First-principles data

amorphous Ge0.3Te0.13Se0.52S0.05 by DFT (r2SCAN) (remark: a learned potential made the glass) => dielectric constant κ (static) 10.025